DFT results

monoclinic hafnia, carbon dopant on an oxygen site, charge +1, spin 1/2, on the O site with 3 Hf at a mean 2.08 Å, about C1 symmetry, nucleus: Hf with 6 O at 2.07 to 2.25 Å and 1 C at 2.20 Å, 2.2 Å from the atom with the most spin; DD-PBE0 on HSE06 geometries (remark: the isotropic part lacks core polarization); Hf-177 isotropic HFCC -16.1 MHz; ¹⁷⁷Hf anisotropic hyperfine parameter b (A∥ = a + 2b) 1.67 MHz
ordered Hf₀.₅Zr₀.₅O₂ [Pc], iron dopant on a hafnium site, polar orthorhombic phase, Hf and Zr in alternate (001) planes, charge +2, spin 2, about C1 symmetry, nucleus: Hf with 7 O at 2.10 to 2.23 Å, 3.7 Å from the atom with the most spin; PBEsol on HSE06 geometries (remark: hardly checked against measurements for such a metal; a lower, rearranged state exists; the ground state is unsure; the isotropic part lacks core polarization); Hf-177 isotropic HFCC -3.01 MHz; ¹⁷⁷Hf anisotropic hyperfine parameter b (A∥ = a + 2b) -0.05 MHz